Simulation summary

TlNiGaF₆ [P312], neutral nickel self-interstitial, 27-atom supercell by BEEF-vdW => theoretical electronic gap between occupied and empty levels 0.176 eV
CaBi2O6 [P-31m], neutral O vacancy, 27-atom cell, from the pure elements by r²SCAN => defect formation enthalpy ΔHf 1.79 eV
Mn₂Fe₃ (100) [C2/m], 5.7 Å thin film by PBEsol (remark: doubtful) => density of states within about 0.2 eV of the Fermi energy 1.238 states/eV per atom
Ba₄Ca₂SnGeTe₈ [C2/m] by rSCAN (remark: doubtful: it includes the strain energy of another functional's geometry) => formation energy from the elements -1.47 eV per atom